Simulation summary

Task: estimate the RPBE//r²SCAN+rVV10 result for a neutral O atom on N's site in bare GaN(11-20) surface (A = 1.14 nm² per surface cell) (remark: r2SCAN+rVV10 missed its lab check; may include the trapping of the dopant's carrier; the dopant has lost some of that site's bonds).
Answer: segregation energy from the fifth atomic layer to the second atomic layer (negative if favourable) -0.60 eV

Task: estimate the r²SCAN ΔSCF on r²SCAN+rVV10 geometries result for a C atom (in CH4AlO; bonded to 3 H and Al) of the adsorbed product of the step O-AlMe2* + H2O → O-AlMe(OH)* + CH4 (earlier: AlMe3 monomer binds at O-H and loses Me as CH4) on α-cristobalite SiO2(101) with 4.9 single silanols per nm² (coverage 0.61 per nm²) (remark: its lab check passed, but had no case like this; the product may have lower forms).
Answer: BE(C 1s) relative to E_vac of the surface prior to adsorption (single-line experimental calibration) 289.11 eV

Task: estimate the HSE06 on r²SCAN geometries result for an O atom (bonded to 3 Ga; 2.52 Å from the defect) at interstitial H (charge -1; as H on metal; nearest metals Ga at 1.5 Å, Ga at 1.8 Å, Ga at 3.0 Å, Ga at 3.1 Å and Ga at 3.2 Å) in amorphous GaZnO_x (Ga/Zn = 5/1) (remark: such values missed their lab check; a learned potential made the glass; usually not the lowest form at this charge).
Answer: C_Q(¹⁷O) 5.88 MHz

Task: estimate the a collision-limit estimate on ωB97M-V//PBE0-D3(BJ) result for the gas-phase reaction Ga(nPr)3 → Ga(nPr)2 + nPr (remark: not checked against measurements).
Answer: maximum possible log10 k∞ at 200 °C, k∞ in s⁻¹ -12.2, maximum possible log10 k∞ at 300 °C, k∞ in s⁻¹ -6.3 and maximum possible log10 k∞ at 400 °C, k∞ in s⁻¹ -2.2

Q: What does HSE06 give for an O vacancy with added F near the interface of HfO2 on Si(001) (0.3 Å into the amorphous HfO2 from interface 1, the upper (001) face of Si against HfO2) (remark: one site in one model; not checked against measurements)?
A: The E_bind of F (isolated-atom reference, positive = stable against loss of the atom), same charge +1 with and without the atom is 6.19 eV.

Task: estimate the r²SCAN ΔSCF on r²SCAN+rVV10 geometries result for a C atom (bonded to 3 H and Al; one of 2 alike) of intact adsorbed AlMe3 on Mo(110) surface with a 1/2 ML (2×1) oxygen overlayer in threefold sites (adsorption density 0.89 nm⁻²) (remark: not checked against measurements; at best metastable, as a reacted form is lower).
Answer: C 1s core-level shift (CLS) referenced to C coordinated by 3 H and Al in the free AlMe3 molecule, aligned to the vacuum level by adding the adsorbate-free surface's work function -1.34 eV, initial-state part of the C 1s shift (relative to C bonded to 3 H and Al in gaseous AlMe3, after adding the adsorbate-free surface's work function) 0.20 eV and final-state (screening) part of the C 1s shift (relative to C bonded to 3 H and Al in gaseous AlMe3, after adding the adsorbate-free surface's work function) -1.54 eV

Q: What does rev-vdW-DF2 give for hfac* + H2O* → Hhfac* + OH* on Rh(111) (Hhfac: hexafluoroacetylacetone (enol), hfac: hexafluoroacetylacetonate) (remark: not checked against measurements)?
A: The ΔEr (each adsorbed species calculated separately) is 0.04 eV.

Task: estimate the PBEsol ΔSCF on r²SCAN+rVV10 geometries result for a surface Hf atom (bonded to 6 O, and to O of the adsorbate; 1.1 Å below the adsorbate-free surface's top heavy atom) beside intact adsorbed EtOH on clean monoclinic HfO2(001) slab (adsorption density 0.95 nm⁻²) (remark: its lab check passed, but had no case like this; the surface is metastable, as it has a lower form; its calibration, in a metal, may not carry over; at best metastable, as a reacted form is lower; less sure for a transition metal in a compound).
Answer: BE(Hf 4f7/2) relative to E_vac of the surface prior to adsorption (single-line experimental calibration) 21.87 eV